## Ca2Cu9Zn8 (R-3m)
r2SCAN results
compression modulus: 100 GPa

## TlScSe2 (R-3m)
HSE06 results
calculated minimum direct band gap: 2.02 eV
calculated band gap including spin-orbit coupling: 0.92 eV
ρ: 6.45 g cm⁻³
energy relative to competing phases: -30 meV/atom

## Ba2NiTeO6 (P-3m1), (10-11)-oriented surface
r2SCAN+U results
remark: may be polar
surface energy per unit area: 1.01 J m⁻²

## Be2AsN3 (Imm2), carriers: holes
PBEsol, with the gap widened to HSE06's results
ε_∞ (scissor-corrected to the HSE06 gap): 4.6
total (electronic + ionic) dielectric constant with the gap shifted to that of HSE06: 8.9

## Sc3PbBiTe (P6_3mc)
r2SCAN+rVV10 results
compression modulus: 64 GPa

## Tl6UO12 (R-3), temperature: 300
HSE06 results
HSE06 lattice thermal conductivity κ_lat in the c direction at 300 K from the phonon Boltzmann equation: 1.97 W/(m K)

## CaCo2O4 (P2_1/m)
r2SCAN+rVV10 results
shear modulus μ: 78 GPa
E: 203 GPa

## TaCrB2 (Amm2)
r2SCAN results
net magnetization: 0.00 Bohr magnetons per atom

## Bi14O14(TeO3)4TeSe2 (Fmm2)
r2SCAN+rVV10 results
net magnetization: 0.00 Bohr magnetons per atom

## ordered Sn0.5Ge0.5Te (R3m)
AMSET without the carriers' screening of phonons (r2SCAN's bands fitted to HSE06's, with spin-orbit coupling) results
AMSET electron drift mobility at T = 300 K: 305 cm²/(V s)
AMSET power factor at 300 K and optimal electron doping: 36.4 μW/(cm K²)
S (AMSET, n_e = 10¹⁹ cm⁻³, T = 300 K): -279 μV K⁻¹
maximum figure of merit zT under electron doping at 300 K using an assumed lattice thermal conductivity: 0.72
AMSET electron mobility along the second-best axis at 300 K: 319 cm²/(V s)
1/τ_POP (electrons, pure crystal, 300 K): 15.3 per ps

## LiAl2O4H (R-3m)
r2SCAN results
formation enthalpy: -2.67 eV/atom

## half-Heusler TaFeSb
r2SCAN results
formation enthalpy: -0.19 eV/atom

## zincblende gallium(III) antimonide
HSEsol results
mean atomic volume: 28.1 A^3/atom

## Tl2CuCdScTe4 (C2/m)
AMSET without the carriers' screening of phonons (r2SCAN's bands fitted to HSE06's, with spin-orbit coupling) results
AMSET-calculated hole mobility μ_h at 600 K: 7 cm²/(V s)
AMSET power factor S²σ at optimal hole doping at 600 K: 6.1 μW/(cm K²)
AMSET thermopower at 600 K for 10¹⁹ cm⁻³ hole doping: 415 μV K⁻¹
dimensionless figure of merit at 600 K, optimized over hole concentration, for an assumed phonon thermal conductivity: 0.29
μ_h (AMSET, 600 K, second-best axis): 5 cm²/(V s)
hole POP scattering rate at 600 K (undoped crystal): 291.2 per ps

## SrPbSn2 (R-3m)
linear response in r2SCAN results
electron-phonon coupling constant λ: 0.87

## LiLaAlSbO6 (P312), temperature: 300, grain: 20, mass of: Li, mass: 1.0
Boltzmann equation in r2SCAN, with Li's mass set to 1 results
relative coherence contribution to the lattice thermal conductivity at 300 K (BTE, r2SCAN, one element's mass changed): 6.21 %
Γ_4ph/Γ_total of heat-carrying phonons at 300 K (r2SCAN, BTE, mass of one element changed): 6.4 %
κ-weighted median phonon MFP at 300 K with mass substitution on one element (Boltzmann transport, r2SCAN meta-GGA): 12.8 nm
a-axis lattice thermal conductivity κ_lat at 300 K with mass substitution on one element (r2SCAN, phonon BTE): 4.73 W/(m K)
κ_l,b (300 K, BTE, r2SCAN, mass substitution on one element): 4.73 W/(m K)
lattice thermal conductivity along the c axis at 300 K (BTE, r2SCAN, one element's mass modified): 5.16 W/(m K)